reaction SiH(CH3)3* → SiH(CH3)2* + CH3* on Ir(111) precovered with 2.5 Me-amd per nm², 1.61 nm² cell, Me-amd: N,N'-dimethylacetamidinate
functional: rev-vdW-DF2
breaking C-Si bond distance at the TS: 2.48 Å
imaginary frequency of the transition state (magnitude, rigid slab): 142 cm⁻¹
net Bader charge of the adsorbate at the transition state: 0.17 e
ZPE correction to E<sub>a</sub>,fwd: -0.06 eV

the reaction SiH2CH3* → CH3* + SiH2* on Ni/Si-terminated NiSi(010) (axes b < a < c)
functional: rev-vdW-DF2
breaking C-Si bond distance at the TS: 2.18 Å
imaginary frequency of the transition state (magnitude, rigid slab): 199 cm⁻¹
net Bader charge of the adsorbate at the transition state: -0.25 e
ZPE correction to E<sub>a</sub>,fwd: -0.01 eV

SiHCH<sub>3</sub>* dissociation to CH<sub>3</sub>* + SiH* on Mo<sub>5</sub>Si<sub>3</sub>(110)-Si
functional: rev-vdW-DF2
breaking C-Si bond distance at the TS: 2.28 Å
imaginary frequency of the transition state (magnitude, rigid slab): 197 cm⁻¹
net Bader charge of the adsorbate at the transition state: -0.18 e
ZPE correction to E<sub>a</sub>,fwd: -0.04 eV

cyclo[C(CH<sub>3</sub>)(NCH<sub>3</sub>)N(CH<sub>3</sub>)SiH]* → SiHN(C(CH<sub>3</sub>)(NCH<sub>3</sub>))(CH<sub>3</sub>)* on Ni(111)
functional: rev-vdW-DF2
breaking C-Si bond distance at the TS: 2.77 Å
imaginary frequency of the transition state (magnitude, rigid slab): 94 cm⁻¹
net Bader charge of the adsorbate at the transition state: -0.01 e
ZPE correction to E<sub>a</sub>,fwd: 0.01 eV